Computed values

Be_C in zinc-blende SiC (defect conc. 1E20/cm³, zero charge, 2 unpaired e⁻) was studied in r²SCAN + T-matrix and Boltzmann transport (remark: this method missed its lab check; leaves out scattering by the defect's spin or reorientation), where its mean phonon relaxation rate due to defect scattering at 2 THz equals 1.6 ns⁻¹, its mean phonon relaxation rate due to defect scattering at 3 THz equals 13 ns⁻¹, its mean phonon relaxation rate due to defect scattering at 4 THz equals 100 ns⁻¹, its mean phonon relaxation rate due to defect scattering at 6 THz equals 240 ns⁻¹, its mean phonon relaxation rate due to defect scattering at 8 THz equals 200 ns⁻¹ and its mean phonon relaxation rate due to defect scattering at 12 THz equals 120 ns⁻¹.